First-principles data

Compound & Space group & Case & Method & Remark & Result \\
\hline
(0 0 1) cubic Ti₄MnSe₈ surface & F4̄3m & film 5.2 angstroms in thickness & DFT (r2SCAN) & - & surface energy 0.30 J/m^2 \\
Ni2AlGe3 & C2221 & - & SevenNet-l3i5 (machine-learned potential) & - & cell volume per atom 14.9 Å³ per atom \\
tetragonal CeFe₂P₂ & I4/mmm & - & DFT (r2SCAN) & - & unit-cell edge length a 3.785 Å; cell length c 10.25 Å \\
trigonal Y₆RuIn₂ & P31m & substitutional tin on the indium site, on 1 of 6 sublattice sites & DFT (LDA) & doubtful: it includes the strain energy of another functional's geometry & energy of substitution -0.95 eV \\